| crystal | space group | method | result |
|---|---|---|---|
| wolframite-type MnMoO₄ | P2/c, #13 | r2SCAN+U with independent particles and r2SCAN+U's gap | difference in optical absorption threshold between polarizations 0.15 eV; ε∞ (IPA) 6.94; optical absorption coefficient α at 589 nm 8.59 per μm; photovoltaic efficiency limit for an absorber thickness of 100 nm 18.7 % |
| Cl2 S4 Sn5 | Pma2, #28 | HSE06 hybrid DFT | theoretical band gap 1.3 eV |